Computed values

Within r2SCAN-D4//ωB97X-D3(BJ), the silyl-transfer reaction Ti(CH3)Cl3 + SiH4 → Ti(SiH3)Cl3 + CH4 in the gas phase (remark: not checked against measurements) is found to have a molar reaction enthalpy ΔrH at T = 298 K of 4.0 kJ mol⁻¹.

Within r2SCAN-D4//ωB97X-D3(BJ), the gas-phase abstraction Ta((CH3)3CN)(N(CH3)2)3 + H → Ta((CH3)3CN)(CH3NCH2)(N(CH3)2)2 + H2 (remark: the same calculation in ωB97M-V missed its lab check on transition metals' reaction enthalpies) is found to have a molar reaction enthalpy ΔrH at T = 298 K of -72.6 kJ mol⁻¹.

Within CCSD(T)//PBE0-D3(BJ), the gas-phase reaction SiH3(NEtMe) → SiH2 + HNEtMe (remark: not checked against measurements) is found to have a ΔH(298 K) of reaction of 268.8 kJ mol⁻¹.

the gas-phase reaction Ru(cymene)(tmm) → Ru(cymene) + tmm (cymene: p-cymene, tmm: trimethylenemethane) was studied in PBE0-D3(BJ) (remark: not checked against measurements; a species has a lower, rearranged form), where its enthalpy change for the reaction at 298 K equals 472.7 kJ mol⁻¹ and its reaction entropy ΔS at T = 298 K and p = 1 bar equals 219 J/(mol K).

the gas-phase reaction ZrCl3(StBu) → ZrCl3(SH) + Me2C=CH2 was studied in ωB97M-V//PBE0-D3(BJ) (remark: not checked against measurements), where its ΔH(298 K) of reaction equals 77.8 kJ mol⁻¹, its Gibbs free energy change of the reaction at 298 K and 1 bar equals 20 kJ mol⁻¹, its Gibbs free energy change of the reaction at 500 K and 1 bar equals -21 kJ mol⁻¹ and its Gibbs free energy change of the reaction at 700 K and 1 bar equals -62 kJ mol⁻¹.

the gas-phase reaction PH3 → PH + H2 was studied in CCSD(T)//PBE0-D3(BJ) (remark: not checked against measurements), where its ΔH(298 K) of reaction equals 225.1 kJ mol⁻¹.

Within r2SCAN-D4//PBE0-D3(BJ), the gas-phase reaction AlH2(EtCp) → AlH + cyclo[C(CH2CH3)CHCH2CHCH] (remark: the same calculation in ωB97M-V missed its lab check) is found to have an enthalpy change for the reaction at 298 K of 229.3 kJ mol⁻¹.

the gas-phase reaction MoOBr4 + H2 → Mo(O)HBr3 + HBr was studied in PBE0-D3(BJ) (remark: not checked against measurements), where its ΔH(298 K) of reaction equals 39.9 kJ mol⁻¹ and its reaction entropy ΔSr (298 K, 1 bar) equals 41 J/(mol K).

the gas-phase protolysis CoCp(CO)2 + HCl → CoCl(CO)2 + CpH was studied in ωB97M-V//ωB97X-D3(BJ) (remark: this method missed its lab check on transition metals' reaction enthalpies), where its molar reaction enthalpy ΔrH at T = 298 K equals 25.4 kJ mol⁻¹, its Gibbs free energy change for the reaction at 100 °C and 1 bar equals 2.6 kJ mol⁻¹, its Gibbs free energy change for the reaction at 200 °C and 1 bar equals -3.2 kJ mol⁻¹, its Gibbs free energy change for the reaction at 300 °C and 1 bar equals -8.9 kJ mol⁻¹ and its Gibbs free energy change for the reaction at 400 °C and 1 bar equals -14.4 kJ mol⁻¹.

Within r2SCAN-D4//ωB97X-D3(BJ), the gas-phase reaction HfCl4 + Si(OH)(OSiH3)3 → Hf(OH)Cl3 + SiCl(OSiH3)3 (second reactant: a molecular model of a lone silanol; surface modeled: silica) (remark: not checked against measurements) is found to have a molar reaction enthalpy ΔrH at T = 298 K of 26.1 kJ mol⁻¹.

the gas-phase reaction Hdmpd → CH3C(CH3)CHCCH2 + CH3 (Hdmpd: 2,4-dimethyl-1,3-pentadiene, dmpd: 2,4-dimethylpentadienyl) was studied in ωB97M(2)//PBE0-D3(BJ), where its enthalpy change for the reaction at 298 K equals 373.2 kJ mol⁻¹.

the gas-phase reaction Mo((CH3)3CN)2(N(CH3)2)2 → Mo(CH3C(CH3)N)((CH3)3CN)(N(CH3)2)2 + CH3 was studied in ωB97M(2)//PBE0-D3(BJ) (remark: not checked against measurements), where its enthalpy change for the reaction at 298 K equals 289.0 kJ mol⁻¹.